Computed values

| compound | space group | system | theory | result |
|---|---|---|---|---|
| Cd$_{3}$SnTe$_{5}$Zn | R3m | - | PET-OMat-S (machine-learned potential) | enthalpy of formation -0.3 eV/atom |
| CuN$_{2}$Pd | I-42d | - | AM05 | calculated band gap 0.0 eV |
| Fe$_{6}$Ge$_{3}$SiW$_{2}$ | I4mm | under biaxial strain of +2.4% in the (001) plane | PET-OMAD-S (machine-learned potential) | E$_{strain}$ 14.17 meV per atom; average in-plane stress (σ$_{xx}$ + σ$_{yy}$)/2 (tensile > 0) 8.019 GPa |
| AlAu$_{2}$ | Immm | using the Cd$_{2}$Al cell parameters | PBEsol | ⟨d⟩ from the Au site to its 12 NNs 3.058 Å |